Computed values

| formula | space group | theory | result |
|---|---|---|---|
| L10 NiCu | P4/mmm | r²SCAN | plasma energy 6.41 eV; v_F,rms 4.44 ×10⁵ m/s; ρλ 6.21 ×10⁻¹⁶ Ω m²; smallest principal plasma frequency 6.17 eV; largest principal plasma frequency 6.53 eV; figure of merit ρλ along the optimal transport axis 5.81 ×10⁻¹⁶ Ω m² |
| HgInSBr | P3m1 | r2SCAN+rVV10 | m_e* (∥ ab) 0.22 m_0; conduction-band effective mass along c 0.19 m_0 |
| Rh₄IrGa₅ | P4/mmm | r²SCAN | incompressibility 217 GPa |
| MgGeSiO5 | C2/c | r²SCAN | O 2p orbital occupancy per atom 5.2; normalized first moment of the occupied O 2p projected density of states about the VBM -2.89 eV |
| Ni₂Pt₅B₄ | C2/m | r²SCAN | total DOS at the Fermi energy calculated with SOC 0.33 per eV per atom; cohesive energy with SOC 5.60 eV per atom |
| TiVMoAl | F-43m | r²SCAN | absorption cross section per unit volume of a small sphere in water from 400 to 700 nm 9.4 μm²/μm³; absorption cross section per unit volume of a small sphere in water from 700 to 1350 nm 3.6 μm²/μm³ |
| RbHg₃Br₇ | C2/m | r2SCAN+rVV10 | elastic stiffness C44 6.1 GPa; elastic stiffness C55 10.3 GPa; elastic stiffness C66 7.6 GPa; elastic stiffness C15 -2.4 GPa; elastic stiffness C25 1.4 GPa; elastic stiffness C35 -4.6 GPa |
| AcCrMoO₆ | P312 | r2SCAN+U | opposite-spin valence band edge below the VBM 1.37 eV; E_CBM(opposite spin) − E_CBM 0.19 eV |